First-principles data

Crystal; Space group; Case; Functional; Remark; Result
a-In2O3 with interstitial H; -; 180-atom model no. 1; r²SCAN + transition-state theory; "a learned potential made the glass; the activation energy is too high, to judge by measurements"; "log10 diffusion coefficient (cm²/s) of the defect with charge +1 at T = 100 °C -17.1; log10 diffusion coefficient (cm²/s) of the defect with charge +1 at T = 200 °C -14.0; log10 diffusion coefficient (cm²/s) of the defect with charge +1 at T = 300 °C -11.9; log10 diffusion coefficient (cm²/s) of the defect with charge +1 at T = 400 °C -10.5"
amorphous TiO2 film surface with an areal OH density of 4.1/nm²; -; reaction Mo(PhEt)2 → Mo(PhEt)* + PhEt (Mo(PhEt)2 = bis(ethylbenzene)molybdenum), lateral cell area: 1.46 nm²; r²SCAN+rVV10; "not checked against measurements; one patch of a glass that a learned potential made"; reaction energy from the separated reactants to the separated products -0.40 eV
bare TiN(100); -; "reaction [C4H7O]* + Mo(PhEt)2 → [C4H7O]Mo(PhEt)* + PhEt (Mo(PhEt)2 = bis(ethylbenzene)molybdenum) at a full inhibitor layer of butanal (bound by butanal → C4H7O* + ½ H2; 5.6 per nm²), less one molecule per cell,, 1.78 nm² cell"; r²SCAN+rVV10; "not checked against measurements; from a constrained structure, not a true saddle; the true top may be higher"; "energy of the transition state with respect to the separated reactants 0.53 eV; surface reaction barrier starting from the adsorbed state 1.45 eV"
gamma-TiAl; P4/mmm; -; RPBE + Boltzmann transport; the same calculation in r2SCAN missed its lab check; "a-axis phonon-limited resistivity at 673 K 40.4 μΩ-cm; phonon-limited electrical resistivity along c at 673 K 69.4 μΩ-cm; direction-averaged phonon-limited resistivity at 673 K 47.0 μΩ-cm"